DFT results

At the r2SCAN molecular dynamics level, the Si primary knock-on atom (PKA) in silicon nitride (Si3N4) (β-Si3N4 crystal structure, CN = 4 (N), 182-atom box at 0 K, knocked ca. 3° off [0001], 31° from a direct hit on a bonded neighbour, Si atom 2.9 Å downrange at a lateral offset of 0.1 Å, single run with E_PKA = 106 eV) shows a PKA displacement magnitude Δr(t = 3.35 fs) of 0.87 Å, a PKA displacement magnitude Δr(t = 5.15 fs) of 1.28 Å, a PKA displacement magnitude Δr(t = 7.16 fs) of 1.67 Å, a PKA displacement magnitude Δr(t = 10.86 fs) of 2.11 Å, a PKA displacement magnitude Δr(t = 16.69 fs) of 2.42 Å and a PKA displacement magnitude Δr(t = 24.59 fs) of 2.69 Å.